DFT results

[HSE06] K2PbMo2O8 (space group R-3m): ΔHf = -1.99 eV/atom
[rev-vdW-DF2] S3Se2TaTeZr2 (space group Cm, monoclinic) (remark: doubtful: it includes the strain energy of another functional's geometry): ΔHf = -1.31 eV/atom
[SevenNet-l3i5 (machine-learned potential)] Hf4MnRu7Ta4 (space group P-43m, cubic): ΔHf = -0.56 eV/atom
[TPSS] Al2SiO5 (space group Pnnm) (remark: doubtful: it includes the strain energy of another functional's geometry): ΔHf = -3.04 eV/atom; vs experimental value: formation enthalpy -2592 kJ/mol, or -3.3574 eV/atom (andalusite, 298.15 K)
[PBEsol] ClF5Pb2 (space group I4mm, tetragonal): ΔHf = -1.88 eV/atom
[PBEsol] PtCoCu2Al4 (space group I4/mmm): ΔHf = -0.50 eV/atom
[vdW-DF3-opt1] Pb4S2Se3Sn4Te3 (space group P2/m, monoclinic): ΔHf = -0.45 eV/atom
[PBEsol] CoNi2Si5V (space group Imm2, orthorhombic): ΔHf = -0.50 eV/atom
[LDA] Ca2Cu2Ga (space group C2/c) (remark: doubtful: it includes the strain energy of another functional's geometry): ΔHf = -0.28 eV/atom
[HSE06] Co2MgNb (space group Fm-3m, cubic) (remark: doubtful: it includes the strain energy of another functional's geometry): ΔHf = -0.07 eV/atom
[LAK] Cd4SSeTe2 (space group Cm, monoclinic) (remark: doubtful: it includes the strain energy of another functional's geometry): ΔHf = -0.71 eV/atom
[r²SCAN] GaO3V (space group P63/mmc, hexagonal): ΔHf = -2.29 eV/atom
[HSE06] AsIn7P6 (space group R3m, rhombohedral): ΔHf = -0.33 eV/atom
[rev-vdW-DF2] Cl2N3S2V (space group P-1, triclinic): ΔHf = -0.40 eV/atom
[LDA] Ag2Se3Sn (space group Fdd2, orthorhombic) (remark: doubtful: it includes the strain energy of another functional's geometry): ΔHf = -0.11 eV/atom
[rVV10] MoS3SeV (space group Cm, monoclinic): ΔHf = -0.87 eV/atom
[HSE06] AlPt2SiZn4 (space group P-6m2, hexagonal) (remark: doubtful: it includes the strain energy of another functional's geometry): ΔHf = -0.56 eV/atom
[r²SCAN] Cu2Hf4LaN8Y (space group Amm2, orthorhombic): ΔHf = -1.52 eV/atom
[LDA] CGe3Si3Sn (space group R3m, rhombohedral): ΔHf = 0.23 eV/atom
[MACE-MPA-0+D3(BJ) (machine-learned potential)] Cu3VSe4 (space group P-43m): ΔHf = -0.41 eV/atom
[r²SCAN] Cd4HgS2Te3 (space group Cm, monoclinic): ΔHf = -0.53 eV/atom
[PET-OMat-S (machine-learned potential)] Sn3S2SeTe3 (space group R3) (remark: doubtful: it includes the strain energy of another functional's geometry): ΔHf = -0.16 eV/atom
[r²SCAN] NpAsS (space group P4/nmm): ΔHf = -1.62 eV/atom
[HSE06] AsGaInN (space group Cm, monoclinic) (remark: doubtful: it includes the strain energy of another functional's geometry): ΔHf = 0.03 eV/atom
[r²SCAN] LiNaO4Se (space group I-4, tetragonal): ΔHf = -1.53 eV/atom
[r²SCAN] Sb4O2S2TeSe (space group Cm) (remark: doubtful: it includes the strain energy of another functional's geometry): ΔHf = -0.64 eV/atom
[r²SCAN] Nb2S2Te (space group Cm, monoclinic) (remark: doubtful: it includes the strain energy of another functional's geometry): ΔHf = -0.95 eV/atom
[PBEsol] Pb2SSe (space group Pmn21): ΔHf = -0.53 eV/atom
[PBEsol] GaRu2V2 (space group Cmcm, orthorhombic): ΔHf = -0.35 eV/atom
[LDA] Ga2OSc6 (space group Fm-3m, cubic): ΔHf = -1.13 eV/atom
[SCAN+rVV10] gamma-Ag2O4W (space group Fd-3m, cubic): ΔHf = -1.38 eV/atom; vs experimental value: Ag2O4W (phase not stated): formation enthalpy -221.2 kcal/mol (298 K)
[PBEsol] AlCoNb (space group Pnma, orthorhombic): ΔHf = -0.36 eV/atom